{"formula": "Al7BN8", "sg": "Cm", "case": "N-site S (S_N), an ordered alloy, on the 2a site with 1 B + 3 Al neighbours at a mean 1.83 Å", "xc": "r2SCAN", "remark": "this charge state isn't settled", "nearest-neighbor S-B distance (charge state +1) [angstrom]": 2.01, "displacement of S from the lattice site in charge state +1 [angstrom]": 0.06, "nearest-neighbor S-B distance (charge state -1) [angstrom]": 1.98, "displacement of S from the lattice site in charge state -1 [angstrom]": 0.02}